Formula	Method	Remark	E_th (thermochemical, 0 K) [eV]
Cl⁻ formation from gaseous Si(CF3)Cl by electron-induced ion-pair dissociation, leaving a rearranged Si(CF3)⁺ fragment	CCSD(T)//ωB97X-D3(BJ)	not checked against measurements	7.50
gas-phase dissociative electron attachment e⁻ + SiH2(nPr) → SiH(nPr)⁻ + H	CCSD(T)//ωB97X-D3(BJ)	not checked against measurements	2.08